GaSbS3 (space group Pnma), p-type carriers by r2SCAN + SOC -> Seebeck coefficient at 300 K (doping 1e+18 per cm³) 676 μV/K, Seebeck coefficient at 300 K (doping 1e+19 per cm³) 478 μV/K, Seebeck coefficient at 300 K (doping 1e+20 per cm³) 281 μV/K, Seebeck coefficient at 300 K (doping 1e+21 per cm³) 97 μV/K
ZnMo2O7 (space group P2_1) by r2SCAN -> isochoric specific heat at 298 K 0.500 J/(g K)
Li2AlO(BO3) (space group P2_1/c), p-type carriers by r2SCAN + SOC (remark: The holes are so heavy that they may hop rather than move in bands, which the calculation assumes) -> highest power factor over relaxation time (300 K) 11 ×10¹⁰ W/(m K² s), highest power factor over relaxation time (600 K) 9.7 ×10¹⁰ W/(m K² s), highest power factor over relaxation time (900 K) 8.1 ×10¹⁰ W/(m K² s)
CaCu5-type YCu5 (space group P6/mmm) by r2SCAN -> highest phonon energy 36 meV
PtInF6 (space group P-1), at T = 300 K by r2SCAN -> median speed (heat carriers along the best direction) 2.0 km/s, median lifetime (heat carriers along the best direction) 6.3 ps
La3MnInS7 (space group P6_3) by r2SCAN -> volume 23.9 Å³/atom
InN (space group F-43m) by r2SCAN -> mean phonon frequency 333 cm-1, Debye temperature of the mean phonon frequency 639 K, widest phonon gap 227 cm-1, zero point energy 61.9 meV/atom, isochoric specific heat at 298 K 0.301 J/(g K) [measured: InN (P63mc): Debye temperature = 660 K (calorimetric, fit over narrow temperature range, heat capacity Debye fit)]
AuPClF3 (space group Pnma) by r2SCAN+rVV10 -> rms displacement at 298 K (Cl, a) 0.169 Å, rms displacement at 298 K (Cl, b) 0.173 Å, rms displacement at 298 K (Cl, c) 0.202 Å, rms displacement at 298 K (F, a) 0.187 Å, rms displacement at 298 K (F, b) 0.208 Å, rms displacement at 298 K (F, c) 0.180 Å
Ga2AlAsTe3 (space group Cm) by r2SCAN + SOC (remark: The undoped crystal's own electrons and holes change the coefficient by 10 μV/K or more up to 10¹⁹ per cm³ at 600 K and up to 10¹⁹ at 900 K, and the second set's often at heavier doping and lower temperature too. Those values, of which some even have their sign reversed, hang on the gap, and on giving electrons and holes the same relaxation time. r2SCAN usually makes a gap too narrow. HSE06 gives these bands a gap of 0.75 eV) -> undoped conductivity over relaxation time (third, 300 K) 0.00031 ×10¹⁸ per Ω m s, undoped conductivity over relaxation time (third, 600 K) 0.053 ×10¹⁸ per Ω m s, undoped conductivity over relaxation time (third, 900 K) 0.34 ×10¹⁸ per Ω m s
CaBi2RuO8 (space group P2/m), at T = 300 K by r2SCAN -> median free path (heat carriers) 17 nm, median speed (heat carriers) 2.8 km/s, median lifetime (heat carriers) 6.3 ps
KSnSb (space group P6_3mc) by r2SCAN+rVV10 -> mean on site force constant (K) 26 N/m, mean on site force constant (Sn) 99 N/m, mean on site force constant (Sb) 102 N/m
D022 tantalum trialuminide by r2SCAN -> phonon energy below which half of the resistivity at 77 K lies 19 meV